First-principles data

La<sub>2</sub>ZnSi (Fm-3m, no. 225)
functional: MACE-MPA-0 (machine-learned potential)
remark: without LO-TO splitting
highest-frequency Γ mode without LO–TO splitting: 182 cm^-1